{"formula": "rock salt AlN with Zn on 4.17% of the cation sites and O on 4.17% of the anion sites", "case": "stress-free, one quasi-random Al46Zn2N46O2 cell", "xc": "r2SCAN+rVV10", "mean Bader charge of Al [e]": 2.55, "mean Bader charge of Zn [e]": 1.22, "mean Bader charge of N [e]": -2.52, "mean Bader charge of O [e]": -1.76}
{"formula": "t-phase ZrO2 (P42/nmc) with 12.5% Al (cation-site basis) and 3.12% compensating O vacancies (O-site basis)", "case": "ε_xx = ε_yy = 0% referred to the polar phase's (111) plane, this phase's own lowest-energy orientation, one SQS realization, Zr28Al4O62", "xc": "r2SCAN+rVV10", "remark": "the tetragonal cell is distorted, and is tetragonal only on average", "mean Bader charge of Al [e]": 2.58, "mean Bader charge of Zr [e]": 2.69, "mean Bader charge of O [e]": -1.38}
{"formula": "(Ca, Si)-codoped Al0.67Sc0.33N in the rocksalt structure (8.33% and 8.33% of cation sites, respectively)", "case": "σ = 0, single SQS configuration, Al24Sc16Si4Ca4N48", "xc": "r2SCAN+rVV10", "mean Bader charge of Al [e]": 2.51, "mean Bader charge of Sc [e]": 1.89, "mean Bader charge of Ca [e]": 1.38, "mean Bader charge of Si [e]": 3.03, "mean Bader charge of N [e]": -2.25}
{"formula": "(Zn, Si)-codoped Al0.75Sc0.25N in the rocksalt structure (4.17% and 4.17% of cation sites, respectively)", "case": "σ = 0, single SQS configuration, Al32Sc12Si2Zn2N48", "xc": "r2SCAN+rVV10", "mean Bader charge of Al [e]": 2.53, "mean Bader charge of Sc [e]": 1.89, "mean Bader charge of Zn [e]": 1.15, "mean Bader charge of Si [e]": 3.09, "mean Bader charge of N [e]": -2.34}
{"formula": "wurtzite AlN with 8.33% Ga and 8.33% Gd on the cation sublattice", "case": "σ = 0, single SQS configuration, Al40Ga4Gd4N48", "xc": "r2SCAN+rVV10", "mean Bader charge of Al [e]": 2.50}
{"formula": "sphalerite-type AlN with Be and Sn occupying 16.7% and 16.7% of the cation sublattice, respectively", "case": "σ = 0, single SQS configuration, Al32Be8Sn8N48", "xc": "r2SCAN+rVV10", "mean Bader charge of Al [e]": 2.49, "mean Bader charge of Sn [e]": 1.99, "mean Bader charge of Be [e]": 1.73, "mean Bader charge of N [e]": -2.28}
{"formula": "Si/C co-substituted B1-Al0.67Sc0.33N (Si on 8.33% of cation sites, C on 8.33% of anion sites)", "case": "σ = 0, single SQS configuration, Al28Sc16Si4C4N44", "xc": "r2SCAN+rVV10", "mean Bader charge of Al [e]": 2.52, "mean Bader charge of Sc [e]": 1.88, "mean Bader charge of Si [e]": 2.94, "mean Bader charge of N [e]": -2.31, "mean Bader charge of C [e]": -2.74}
{"formula": "zinc blende AlN with Ga on 12.5% of the cation sites and Y on 12.5% of the cation sites", "case": "stress-free, one quasi-random Al36Ga6Y6N48 cell", "xc": "r2SCAN+rVV10", "mean Bader charge of Al [e]": 2.48, "mean Bader charge of Y [e]": 1.96, "mean Bader charge of Ga [e]": 1.60, "mean Bader charge of N [e]": -2.31}